When a Zn atom (bonded to 4 O; 3.59 Å from the defect) at an O vacancy (charge +2; the missing O was bonded to 3 In; nearest metals In at 2.3 Å, In at 2.5 Å, In at 2.7 Å, In at 3.2 Å and Ga at 3.5 Å) in amorphous InGaZnO₄ quenched at 270 K/ps is calculated with r²SCAN (remark: such values missed their lab check; a learned potential made the glass), the quadrupole coupling C_Q of ⁶⁷Zn is 24.2 MHz and the field-gradient asymmetry η is 0.43.
When one NH3 molecule in amorphous Si:H at 10 at.% H concentration (cell composition H₁₂Si₁₀₈) (one simulation cell's bottleneck, ring of 10 Si atoms, centered 1.32 Å from the closest atom of the pristine glass, closest contact H···H = 1.62 Å) is calculated with rev-vdW-DF2 on r2SCAN+rVV10 geometries (remark: not checked against measurements; a learned potential made the glass; for the intact gas, which may also react with the glass; a lower path may be missing), the barrier to permeation (highest point of the easiest path through the glass, relative to the free gas) is 3.14 eV and the barrier to diffusion (highest point of the easiest path through the glass, relative to the lowest site) is 4.32 eV.
We ran r2SCAN+rVV10 on a 3-atom Ni cluster on TiN(111) capped by 1 ML NH occupying the N sites of the following layer (lowest-energy flat-lying configuration) (remark: an idealized termination) and found that its shortest Ni-Ni distance within the cluster is 2.47 Å, its shortest distance to a surface N atom is 1.89 Å, its net Bader charge on the cluster is 1.22 e, its net Hirshfeld spin moment on the cluster is 1.5 μB and its adhesion energy against the free cluster frozen in this shape (positive if bound) is 6.16 eV.
When WOCl₃* → WOCl₂* + Cl* on W(110) is calculated with RPBE//rev-vdW-DF2 (remark: this method puts whole depositions too far uphill), the reaction energy (each species adsorbed separately) is -0.32 eV.
When the dissociation of SiH₂N(C(CH₃)(NCH₃))(CH₃)* into Me-amd* and SiH₂* on Cu(111) (Me-amd: N,N'-dimethylacetamidinate) is calculated with r2SCAN+rVV10//rev-vdW-DF2 (remark: the same calculation in rev-vdW-DF2 missed its lab check), the activation barrier from the adsorbed reactant is 0.68 eV.
We ran B2GP-PLYP-D3(BJ)//ωB97X-D3(BJ) on the Au + Cl dissociation channel of the isolated AuCl molecule (remark: not checked against measurements) and found that its bond dissociation energy at 0 K is 2.84 eV.
We ran a collision-limit estimate on CCSD(T)//PBE0-D3(BJ) on the gas-phase reaction MgCl(NMe2) → MgCl + NMe2 (remark: not checked against measurements) and found that its log10 of an upper bound on the high-pressure rate constant in s⁻¹ (200 °C) is -13.0, its log10 of an upper bound on the high-pressure rate constant in s⁻¹ (300 °C) is -7.5 and its log10 of an upper bound on the high-pressure rate constant in s⁻¹ (400 °C) is -3.7.
We ran ωB97M-V//r2SCAN+rVV10 on the reaction Ga(C2H5)3(g) → Ga(C2H5)2* + C2H5* (dissociative adsorption; Ga(C2H5)2 goes to the P atom and C2H5 to the In atom) at two top atoms that surface each other across a trough (bare In and bare P) on adsorbate-free InP(110) (slab model with a 1.47 nm² lateral cell) (remark: r2SCAN+rVV10 missed its lab check on barriers) and found that its activation barrier (from the adsorbed state) is 0.20 eV, its transition-state energy (relative to the separated reactants) is -1.32 eV and its reverse barrier is 0.09 eV.
We ran r2SCAN on HSE06 geometries on F on C's site next to N on C's site in 4H-SiC (P63mc) (4H polytype, charge -1, spin 1/2, on the hexagonal site of C and the quasi-cubic site of C, about C1 symmetry, nucleus: C with 4 Si at 1.88 to 1.93 Å, 1.93 Å from the atom with the most spin) (remark: in a test radical the isotropic part was over 25% off the all-electron value) and found that its isotropic ¹³C hyperfine coupling a is 29.5 MHz and its axial ¹³C hyperfine coupling b (A∥ = a + 2b) is 2.84 MHz.
We ran PBE0-D3(BJ)//ωB97X-D3(BJ) on the gas-phase dissociative ionization e⁻ + Ru(allyl)Br(CO)2 → RuBr(CO)2⁺ + allyl + 2 e⁻ (remark: not checked against measurements) and found that its thermochemical threshold energy at 0 K is 10.93 eV.
We ran ωB97M(2)//PBE0-D3(BJ) on the gas-phase reaction Al(C2H5)2(dmap) → Al(C2H5)(dmap) + C2H5 (dmap: 1-dimethylamino-2-propoxide) (remark: not checked against measurements) and found that its reaction enthalpy at 298 K is 343.2 kJ/mol.
We ran DD-r2SCAN on a substitutional Zn dopant in diamond-cubic Ge (energetically preferred configuration in each charge state) and found that its isotropic principal value of the elastic dipole (positive if it expands the crystal) (charge -2, Fermi level at the valence band top) is 0.9 eV.
We ran ωB97M-V without VV10//ωB97X-D3(BJ) on gaseous RuH2(PF3)2 (name: dihydridobis(trifluorophosphine)ruthenium) (remark: not checked against measurements) and found that its mean static electronic polarizability is 13.1 Å³.
We ran RPBE on r2SCAN geometries on Ti diffusion via vacancies in ZrN (Fm3̄m) (on the Zr sublattice, in a pair with one Zr vacancy) (remark: the same calculation in r2SCAN missed its lab check) and found that its activation energy of diffusion at a fixed vacancy concentration is 3.58 eV.
We ran HSE on an O atom (bonded to 3 Al at 1.76 to 1.85 Å; 4.7 Å into the amorphous Al2O3 from the interface) in a stack of interface model of orthorhombic Hf₀.₅Zr₀.₅O₂(100) on a-Al₂O₃ (remark: one small model of the interface; the alloy is an ordered stand-in) and found that its intrinsic-atomic-orbital (IAO) charge of O (ground state) is -0.90 e.
We ran DD-PBE0 on substitutional F on the O site in amorphous In-Zn-O (In:Zn = 2:1) (O site with In nearest neighbors at 2.05, 2.10, 2.20 and 2.34 Å before doping, EC − EF = 0, energies referred to ½F₂ and ½O₂) (remark: a learned potential made the glass; not checked against measurements; one site in one model) and found that its formation energy (charge +1) is -1.86 eV.
We ran ωB97M-V//r2SCAN+rVV10 on WF₆ on the hydroxylated (0001) face of alpha-phase Al₂O₃ bearing 15.3 bridging OH nm⁻² (coverage 0.73 × 10¹⁴ cm⁻², molecular state) (remark: not checked against measurements; a bond of the surface opens) and found that its adsorption energy (negative if bound) is -0.78 eV.
We ran r²SCAN on Cu at the Σ11 (113)[1-10] symmetric tilt grain boundary in fcc Al (one solute atom per 0.93 nm²) (remark: not checked against measurements) and found that its free-surface segregation energy from a substitutional site in bulk Al (negative if bound) (solute at its most stable site on either fracture surface) is -0.02 eV.
When a freestanding (1̄11)-oriented monoclinic HfO₂ (P21/c) thin film with a thickness of 3 cation layers (H₂O uptake: 4 per 44 Å² per face) is calculated with HSE06 on r2SCAN+rVV10 geometries (remark: not checked against measurements; some molecules are loosely bound and turn easily; sensitive to the arrangement of H; the k-mesh can miss a band edge), the ionisation energy (face with the higher vacuum level) is 6.24 eV, the ionisation energy (face with the lower vacuum level) is 6.20 eV, the electron affinity (face with the higher vacuum level) is 0.73 eV, the electron affinity (face with the lower vacuum level) is 0.69 eV and the calculated band gap (counting any surface states) is 5.51 eV.
When the reaction Mo((CH3)3CN)* → Mo(CH3C(CH2)(CH3)N)* + H* on Si-terminated Mo3Si(110) is calculated with harmonic transition-state theory on RPBE//rev-vdW-DF2 (remark: the barrier may be too low, as DFT didn't follow the whole path), the log10 of the forward rate constant in s⁻¹ (200 °C) is 4.2, the log10 of the forward rate constant in s⁻¹ (300 °C) is 5.6, the log10 of the forward rate constant in s⁻¹ (400 °C) is 6.6 and the log10 of the backward rate constant in s⁻¹ (300 °C, per site at unit coverages) is 13.1.
We ran transition-state theory on PBEsol on a single Ru adatom on one layer of pseudomorphic Ru on Rh(111) (remark: not checked against measurements; functionals disagree on its spin; the added element's arrangement is assumed) and found that its rate per path of hopping in the easiest direction (25 °C) is 12000 s⁻¹, its rate per path of hopping in the easiest direction (100 °C) is 570000 s⁻¹, its rate per path of hopping in the easiest direction (250 °C) is 4.9e+07 s⁻¹ and its rate per path of hopping in the easiest direction (400 °C) is 5.8e+08 s⁻¹.
When He_i at a (110) anti-phase boundary (APB) in InAs (F4̄3m) (after in-plane rigid-body translation from the ideal configuration, in the 0 charge state) is calculated with r²SCAN, the Bader charge of He (on the lowest site in the fault) is -0.07 e, the distance from He to its nearest atom (on the lowest site in the fault) is 2.661 Å, the Bader charge of He (far from the fault) is -0.07 e, the distance from He to its nearest atom (far from the fault) is 2.682 Å and the relaxation volume (far from the fault) is 3.7 Å³.
When a Ga atom (bonded to 5 O; 2.29 Å from the defect) at interstitial H (charge -1; as a hydroxyl; nearest metals Ga at 2.3 Å, Zn at 2.4 Å, Zn at 2.5 Å, Zn at 2.5 Å and In at 3.1 Å) in amorphous indium gallium zinc oxide with an atomic ratio of In:Ga:Zn = 1:1:2 is calculated with r²SCAN (remark: not checked against measurements; a learned potential made the glass; it may ionize in a larger cell; metals trap two of the electrons, and in HSE06 such forms are almost never as stable as charge +1; without the cell's charged background, about 0.2 eV higher per unit of positive charge; with the core hole its sign may differ), the initial-state Ga 1s binding-energy shift (relative to its element's mean in the defect-free film) is -0.10 eV and the initial-state Ga 1s binding-energy shift (relative to the same atom without the defect) is 0.27 eV.
We ran r2SCAN+rVV10 on wurtzite Al0.67Sc0.33N with B on 4.17% of the cation sites (stress-free, one quasi-random Al30Sc16B2N48 cell) and found that its longitudinal sound speed along c at open circuit is 8.90 km/s.
We ran r2SCAN-D4//PBE0-D3(BJ) on the gas-phase reaction BMe2(iBu) → BHMe2 + Me2C=CH2 (remark: not checked against measurements) and found that its reaction enthalpy at 298 K is 118.6 kJ/mol.
When gaseous HCS (name: thioformyl radical) is calculated with ωB97M-V without VV10//ωB97X-D3(BJ) (remark: not checked against measurements), the mean static electronic polarizability is 4.98 Å³.
We ran PBEsol ΔSCF on r2SCAN+rVV10 geometries on a B atom (in BCl2; bonded to 2 Cl, and to O of the surface) of reacted BCl3 (split into BCl2 (on O) and Cl (on Si)) on amorphous SiO2 with 4.1 F per nm² (coverage 0.69 per nm²) (remark: not checked against measurements; one small patch, and a learned potential made the glass; the surface is metastable, as it has a lower form; other products may be lower) and found that its core-level B 1s binding-energy shift (relative to B bonded to 3 Cl in gaseous BCl3) is -0.42 eV.
When gaseous BH (name: boron monohydride) is calculated with ωB97X-D3(BJ), the B-H distance is 1.237 Å.
We ran r²SCAN on an O atom (bonded to 1 In, 2 Ga and 1 Zn; 3.43 Å from the defect) at interstitial H (charge +1; as a hydroxyl; nearest metals Ga at 2.4 Å, Ga at 2.5 Å, Ga at 2.5 Å, Ga at 2.7 Å and In at 3.2 Å) in amorphous indium gallium zinc oxide with an atomic ratio of In:Ga:Zn = 1:3:2 (remark: such values missed their lab check; a learned potential made the glass; the sign means little, as η is near 1) and found that its quadrupole coupling C_Q of ¹⁷O is -3.33 MHz and its field-gradient asymmetry η is 0.90.
When V_O defect in amorphous In-Zn oxide, In/Zn = 1/5 (150-atom supercell, sample 6) is calculated with HISS + transition-state theory with r2SCAN prefactors (remark: a learned potential made the glass; not checked against measurements), the activation energy of the defect's diffusivity (charge +2, 100 to 400 °C) is 1.34 eV and the log10 of the diffusivity's Arrhenius prefactor in cm²/s (charge +2, 100 to 400 °C) is -0.8.
When the gas-phase reaction CH3CH2CH2CH3 → CH3CHCHCH3 + H2 is calculated with ωB97M-V//PBE0-D3(BJ) (remark: not checked against measurements), the reaction enthalpy at 298 K is 119.8 kJ/mol.
When cation-anion co-doped m-Hf₀.₅Zr₀.₅O₂ (P21/c), Ga on 6.25% of cation sites, F on 3.12% of anion sites (fully relaxed, single Hf₁₅Zr₁₅Ga₂O₆₂F₂ SQS) is calculated with GGA-PBEsol (remark: not checked against measurements), the energy relative to the polar Pca21 phase is -48.1 meV per formula unit.